Q: What does WC give for a neutral native magnesium interstitial in cubic MgInBi [F-43m] (supercell size: 24 atoms, reference: pure elements) (remark: doubtful: it includes the strain energy of another functional's geometry)?
A: The energy of formation is 0.02 eV.

Q: What does r2SCAN meta-GGA give for the (110) surface of HfRhCuZn [F-43m] (4.4 Å film)?
A: The γ_surf is 1.66 J m⁻².

Task: estimate the DFT (PBEsol) result for Nb substituting for Zr in HfZrAl4 [F-43m] (1 in 4).
Answer: density of states N(E) averaged over approximately E_F ± 0.4 eV 0.406 states/eV per atom

Q: What does DFT (PBEsol) give for the (001) monoclinic SrScAgTe3 surface [P21/m] (9.5 Å thick)?
A: The γ_surf is 0.30 J m⁻².

Q: What does HSE06+D3(BJ) give for a substitutional antimony impurity at the titanium site in CdI2-type titanium ditelluride (substitution level 1/9)?
A: The density of states N(E) averaged over approximately E_F ± 0.4 eV is 0.286 states/eV per atom.

Task: estimate the HSE12s result for tetragonal Y4ScCu5 [P4/mmm].
Answer: density of states N(E) averaged over approximately E_F ± 0.2 eV 0.526 states/eV per atom

Task: estimate the HSE06 hybrid DFT result for UPtSn [P-62m].
Answer: density of states N(E) averaged over approximately E_F ± 0.2 eV 0.380 states/eV per atom, spin polarization near the Fermi level 62.99 % and largest atomic spin magnetic moment 2.622 μ_B

Q: What does HSEsol give for the (010) surface of SrAu2Sn2 [P21/m] (6.9 Å film)?
A: The density of states N(E) averaged over approximately E_F ± 0.2 eV is 0.450 states/eV per atom.

Q: What does HSE12s give for the (010) orthorhombic Nb2Co3Cu surface [Ama2] (12.3 Å thick)?
A: The density of states N(E) averaged over approximately E_F ± 0.2 eV is 0.458 states/eV per atom, the spin polarization near the Fermi level is -7.37 % and the largest atomic spin magnetic moment is 2.490 μ_B.

Task: estimate the HSE03 result for orthorhombic YIrGa [Pnma].
Answer: calculated energy gap 0.00 eV

Q: What does r2SCAN+rVV10 give for monoclinic La2Pt2NiPd7 [C2/m]?
A: The density of states N(E) averaged over approximately E_F ± 0.4 eV is 0.742 states/eV per atom and the excess enthalpy over a mechanical mixture of Cmmm LaPtPd4 and Cmmm LaPtNi4 is 5.090 meV per atom.

Q: What does HISS give for the (100) orthorhombic BaH2TeO2F4 surface [Pmn21] (4.1 Å thick)?
A: The valence band maximum below the vacuum level is 8.24 eV.